DFT results

LiCu₇O₄ (C2/m, No. 12) by GGA-PBEsol => ΔEf -0.57 eV/atom